First-principles data

r2SCAN predicts that the symmetric Σ17 (530) [001] tilt boundary in body-centered cubic iron (remark: r2SCAN probably overstates its magnetism) has a minimum Fe-Fe distance of 2.37 Å.